Simulation summary

alpha-Al2O3, substitutional C on the Al site (C_Al), charge 0, spin 1/2, about C3 symmetry, nucleus: Al with 6 O at 1.86 to 1.96 Å, 5.72 Å from the atom with the most spin, mean of 3 alike by DD-PBE0 on HSE06 geometries -> quadrupole coupling eQVzz/h of ²⁷Al 1.88 MHz, net spin on the atom (in its Voronoi cell) 0.001 electrons